{"formula": "Pt3SSe5", "sg": "R3", "case": "(0001)-plane biaxial strain: +3%, cell clamped out of plane", "xc": "PBE+D3(BJ)", "remark": "doubtful", "average DOS within approximately ±0.2 eV of the Fermi level [states/eV per atom]": 0.212}